Computed values

Within r2SCAN+rVV10, HfBeB (space group #187) is found to have a spin polarization P of the electric current (P < 0 for minority spin) of 0.00 %, a vF (rms) of 7.34 10⁵ m/s, a smallest principal value of the plasma frequency tensor of 5.81 eV, a resistivity–MFP product of 9.7 10⁻¹⁶ Ω m², a resistivity–mean free path product along the most favorable axis of 9.5 10⁻¹⁶ Ω m² and a ρλ figure of merit along the least favorable axis of 10.3 10⁻¹⁶ Ω m².
ordered Mg0.25Zn0.75Au (space group #166) was studied in r2SCAN, where its spin polarization P of the electric current (P < 0 for minority spin) equals 0.00 %, its smallest principal value of the plasma frequency tensor equals 8.06 eV, its plasma frequency maximized over polarization directions equals 8.68 eV, its resistivity–MFP product equals 9.7 10⁻¹⁶ Ω m², its resistivity–mean free path product along the most favorable axis equals 9.3 10⁻¹⁶ Ω m² and its ρλ figure of merit along the least favorable axis equals 10.8 10⁻¹⁶ Ω m².
Within r2SCAN, CsBiInCl6 (space group F-43m) is found to have a spin polarization P of the electric current (P < 0 for minority spin) of 0.00 %, a smallest principal value of the plasma frequency tensor of 2.56 eV, a plasma frequency maximized over polarization directions of 2.56 eV, a resistivity–MFP product of 47.4 10⁻¹⁶ Ω m², a resistivity–mean free path product along the most favorable axis of 47.4 10⁻¹⁶ Ω m² and a ρλ figure of merit along the least favorable axis of 47.4 10⁻¹⁶ Ω m².
NaW3Te3 (space group #12) was studied in r2SCAN+rVV10, where its spin polarization P of the electric current (P < 0 for minority spin) equals 0.00 %, its vF (rms) equals 4.66 10⁵ m/s, its smallest principal value of the plasma frequency tensor equals 0.32 eV, its resistivity–MFP product equals 103.8 10⁻¹⁶ Ω m², its resistivity–mean free path product along the most favorable axis equals 38.5 10⁻¹⁶ Ω m² and its ρλ figure of merit along the least favorable axis equals 864.4 10⁻¹⁶ Ω m².
TaMo (space group #221) was studied in r2SCAN, where its spin polarization P of the electric current (P < 0 for minority spin) equals 0.00 %, its smallest principal value of the plasma frequency tensor equals 8.08 eV, its plasma frequency maximized over polarization directions equals 8.08 eV, its resistivity–MFP product equals 6.9 10⁻¹⁶ Ω m², its resistivity–mean free path product along the most favorable axis equals 6.9 10⁻¹⁶ Ω m² and its ρλ figure of merit along the least favorable axis equals 6.9 10⁻¹⁶ Ω m².
ScTiH3 (space group #129) was studied in r2SCAN, where its spin polarization P of the electric current (P < 0 for minority spin) equals 0.00 %, its smallest principal value of the plasma frequency tensor equals 1.68 eV, its plasma frequency maximized over polarization directions equals 4.20 eV, its resistivity–MFP product equals 14.9 10⁻¹⁶ Ω m², its resistivity–mean free path product along the most favorable axis equals 10.8 10⁻¹⁶ Ω m² and its ρλ figure of merit along the least favorable axis equals 61.2 10⁻¹⁶ Ω m².
MgIn4N5 (space group #82) was studied in r2SCAN+rVV10, where its spin polarization P of the electric current (P < 0 for minority spin) equals 0.00 %, its vF (rms) equals 3.05 10⁵ m/s, its smallest principal value of the plasma frequency tensor equals 2.63 eV, its resistivity–MFP product equals 22.3 10⁻¹⁶ Ω m², its resistivity–mean free path product along the most favorable axis equals 22.2 10⁻¹⁶ Ω m² and its ρλ figure of merit along the least favorable axis equals 22.4 10⁻¹⁶ Ω m².
Within r2SCAN, W7GeSi4 (space group #129) is found to have a spin polarization P of the electric current (P < 0 for minority spin) of 0.00 %, a smallest principal value of the plasma frequency tensor of 2.55 eV, a plasma frequency maximized over polarization directions of 2.75 eV, a resistivity–MFP product of 25.7 10⁻¹⁶ Ω m², a resistivity–mean free path product along the most favorable axis of 23.5 10⁻¹⁶ Ω m² and a ρλ figure of merit along the least favorable axis of 31.7 10⁻¹⁶ Ω m².